Boltzmann equation in r2SCAN+U, with Mg's mass set to 137.3 predicts that MgFeCrO4 [No. 74] (temperature: 300, mass of: Mg, mass: 137.3) (remark: without scattering by spins) has a lattice thermal conductivity along the b axis at room temperature (BTE, r2SCAN+U) with the atomic mass of one element modified of 25.74 W m⁻¹ K⁻¹ and a lattice thermal conductivity along the c axis at room temperature (BTE, r2SCAN+U, one element's mass altered) of 22.98 W m⁻¹ K⁻¹.
Boltzmann equation in r2SCAN+U, with Y's mass set to 157.2 gives Gd3YV4O16 [C222] (temperature: 300, grain: 20, mass of: Y, mass: 157.2) (remark: without scattering by spins) a lattice thermal conductivity along the b axis at room temperature (BTE, r2SCAN+U) with the atomic mass of one element modified of 6.65 W m⁻¹ K⁻¹, a lattice thermal conductivity along the c axis at room temperature (BTE, r2SCAN+U, one element's mass altered) of 6.42 W m⁻¹ K⁻¹ and an average lattice thermal conductivity for a grain size of 20 nm at room temperature (BTE, r2SCAN+U, atomic mass of one element changed) of 3.14 W m⁻¹ K⁻¹.
Boltzmann equation in r2SCAN+U, with Co's mass set to 24.3 predicts that tetragonal spinel cobalt manganite (temperature: 300, mass of: Co, mass: 24.3) (remark: without scattering by spins) has a lattice thermal conductivity along the b axis at room temperature (BTE, r2SCAN+U) with the atomic mass of one element modified of 23.28 W m⁻¹ K⁻¹ and a lattice thermal conductivity along the c axis at room temperature (BTE, r2SCAN+U, one element's mass altered) of 14.37 W m⁻¹ K⁻¹.
Boltzmann equation in r2SCAN+U, with Ni's mass set to 184 predicts that inverse spinel diiron nickel tetraoxide [No. 74] (temperature: 300, mass of: Ni, mass: 184.0) (remark: without scattering by spins) has a lattice thermal conductivity along the b axis at room temperature (BTE, r2SCAN+U) with the atomic mass of one element modified of 21.60 W m⁻¹ K⁻¹ and a lattice thermal conductivity along the c axis at room temperature (BTE, r2SCAN+U, one element's mass altered) of 20.06 W m⁻¹ K⁻¹.
Boltzmann equation in r2SCAN+U, with Pb's mass set to 118.7 predicts that PbCr2TeO8 [No. 65] (temperature: 300, mass of: Pb, mass: 118.7) (remark: without scattering by spins) has a lattice thermal conductivity along the b axis at room temperature (BTE, r2SCAN+U) with the atomic mass of one element modified of 19.71 W m⁻¹ K⁻¹ and a lattice thermal conductivity along the c axis at room temperature (BTE, r2SCAN+U, one element's mass altered) of 27.14 W m⁻¹ K⁻¹.
Boltzmann equation in r2SCAN+U, with Cu's mass set to 8 predicts that tetragonal cupric chromite [No. 141] (temperature: 300, mass of: Cu, mass: 8.0) (remark: without scattering by spins) has a lattice thermal conductivity along the b axis at room temperature (BTE, r2SCAN+U) with the atomic mass of one element modified of 16.73 W m⁻¹ K⁻¹ and a lattice thermal conductivity along the c axis at room temperature (BTE, r2SCAN+U, one element's mass altered) of 14.16 W m⁻¹ K⁻¹.
Boltzmann equation in r2SCAN+U, with Mo's mass set to 27 gives AlMoO3 [No. 11] (temperature: 300, mass of: Mo, mass: 27.0) (remark: without scattering by spins) a lattice thermal conductivity along the b axis at room temperature (BTE, r2SCAN+U) with the atomic mass of one element modified of 56.77 W m⁻¹ K⁻¹ and a lattice thermal conductivity along the c axis at room temperature (BTE, r2SCAN+U, one element's mass altered) of 20.41 W m⁻¹ K⁻¹.
Boltzmann equation in r2SCAN+U, with Cr's mass set to 192 gives Sr3ScCrO6 [No. 167] (temperature: 300, mass of: Cr, mass: 192.0) (remark: without scattering by spins) a lattice thermal conductivity along the b axis at room temperature (BTE, r2SCAN+U) with the atomic mass of one element modified of 5.38 W m⁻¹ K⁻¹ and a lattice thermal conductivity along the c axis at room temperature (BTE, r2SCAN+U, one element's mass altered) of 9.63 W m⁻¹ K⁻¹.
Boltzmann equation in r2SCAN+U, with V's mass set to 10 gives Ca2VO3 [No. 12] (temperature: 300, mass of: V, mass: 10.0) (remark: without scattering by spins) a lattice thermal conductivity along the b axis at room temperature (BTE, r2SCAN+U) with the atomic mass of one element modified of 21.00 W m⁻¹ K⁻¹ and a lattice thermal conductivity along the c axis at room temperature (BTE, r2SCAN+U, one element's mass altered) of 20.78 W m⁻¹ K⁻¹.
Boltzmann equation in r2SCAN+U, with Ca's mass set to 87.6 predicts that Ca3Cu2O5 [No. 71] (temperature: 300, mass of: Ca, mass: 87.6) (remark: without scattering by spins) has a lattice thermal conductivity along the b axis at room temperature (BTE, r2SCAN+U) with the atomic mass of one element modified of 6.70 W m⁻¹ K⁻¹ and a lattice thermal conductivity along the c axis at room temperature (BTE, r2SCAN+U, one element's mass altered) of 5.03 W m⁻¹ K⁻¹.
Boltzmann equation in r2SCAN+U, with Te's mass set to 53 gives NiTiTeO6 [No. 102] (temperature: 300, mass of: Te, mass: 53.0) (remark: without scattering by spins) a lattice thermal conductivity along the b axis at room temperature (BTE, r2SCAN+U) with the atomic mass of one element modified of 17.22 W m⁻¹ K⁻¹ and a lattice thermal conductivity along the c axis at room temperature (BTE, r2SCAN+U, one element's mass altered) of 18.61 W m⁻¹ K⁻¹.
Boltzmann equation in r2SCAN+U, with V's mass set to 24.3 gives Mg4VO5 [No. 12] (temperature: 300, mass of: V, mass: 24.3) (remark: without scattering by spins) a lattice thermal conductivity along the b axis at room temperature (BTE, r2SCAN+U) with the atomic mass of one element modified of 39.65 W m⁻¹ K⁻¹ and a lattice thermal conductivity along the c axis at room temperature (BTE, r2SCAN+U, one element's mass altered) of 32.13 W m⁻¹ K⁻¹.
Boltzmann equation in r2SCAN+U, with B's mass set to 1 gives LaCr3(BO3)4 [R32] (temperature: 300, mass of: B, mass: 1.0) (remark: without scattering by spins) a lattice thermal conductivity along the b axis at room temperature (BTE, r2SCAN+U) with the atomic mass of one element modified of 8.11 W m⁻¹ K⁻¹ and a lattice thermal conductivity along the c axis at room temperature (BTE, r2SCAN+U, one element's mass altered) of 8.51 W m⁻¹ K⁻¹.
Boltzmann equation in r2SCAN+U, with Gd's mass set to 45 predicts that Gd2MoO6 [C2/c] (temperature: 300, grain: 50, mass of: Gd, mass: 45.0) (remark: without scattering by spins) has a lattice thermal conductivity along the b axis at room temperature (BTE, r2SCAN+U) with the atomic mass of one element modified of 2.66 W m⁻¹ K⁻¹, a lattice thermal conductivity along the c axis at room temperature (BTE, r2SCAN+U, one element's mass altered) of 3.50 W m⁻¹ K⁻¹ and an average lattice thermal conductivity for a grain size of 50 nm at room temperature (BTE, r2SCAN+U, atomic mass of one element changed) of 2.28 W m⁻¹ K⁻¹.
Boltzmann equation in r2SCAN+U, with V's mass set to 146 gives Ga2VO4 [No. 74] (temperature: 300, mass of: V, mass: 146.0) (remark: without scattering by electrons or spins) a lattice thermal conductivity along the b axis at room temperature (BTE, r2SCAN+U) with the atomic mass of one element modified of 24.01 W m⁻¹ K⁻¹ and a lattice thermal conductivity along the c axis at room temperature (BTE, r2SCAN+U, one element's mass altered) of 26.47 W m⁻¹ K⁻¹.
Boltzmann equation in r2SCAN+U, with As's mass set to 31 predicts that BaMn2O(AsO4)2 [No. 5] (temperature: 300, mass of: As, mass: 31.0) (remark: without scattering by spins) has a lattice thermal conductivity along the b axis at room temperature (BTE, r2SCAN+U) with the atomic mass of one element modified of 2.55 W m⁻¹ K⁻¹ and a lattice thermal conductivity along the c axis at room temperature (BTE, r2SCAN+U, one element's mass altered) of 2.01 W m⁻¹ K⁻¹.
Boltzmann equation in r2SCAN+U, with Ba's mass set to 87.6 gives double perovskite Ba2NiMoO6 [Fm-3m] (temperature: 300, mass of: Ba, mass: 87.6) (remark: without scattering by spins) a lattice thermal conductivity along the b axis at room temperature (BTE, r2SCAN+U) with the atomic mass of one element modified of 7.66 W m⁻¹ K⁻¹ and a lattice thermal conductivity along the c axis at room temperature (BTE, r2SCAN+U, one element's mass altered) of 7.66 W m⁻¹ K⁻¹.
Boltzmann equation in r2SCAN+U, with Li's mass set to 100 gives Li2VF6 [No. 136] (temperature: 300, mass of: Li, mass: 100.0) (remark: without scattering by spins) a lattice thermal conductivity along the b axis at room temperature (BTE, r2SCAN+U) with the atomic mass of one element modified of 1.56 W m⁻¹ K⁻¹ and a lattice thermal conductivity along the c axis at room temperature (BTE, r2SCAN+U, one element's mass altered) of 1.28 W m⁻¹ K⁻¹.
Boltzmann equation in r2SCAN+U, with Nb's mass set to 180.9 predicts that CrNbO4 [C2/m] (temperature: 300, mass of: Nb, mass: 180.9) (remark: without scattering by spins) has a lattice thermal conductivity along the b axis at room temperature (BTE, r2SCAN+U) with the atomic mass of one element modified of 29.13 W m⁻¹ K⁻¹ and a lattice thermal conductivity along the c axis at room temperature (BTE, r2SCAN+U, one element's mass altered) of 16.63 W m⁻¹ K⁻¹.